DFT results

Pt$_{4}$B (I4$_{1}$/amd, #141)
functional: DFT (r2SCAN)
density of electronic states at ε$_{F}$: 0.47 per eV per atom

Hf$_{2}$Pd$_{9}$Ga (P4/mmm, #123)
functional: DFT (r2SCAN)
real part of the dielectric function at 633 nm: 16
imaginary part of the dielectric function at 633 nm: 37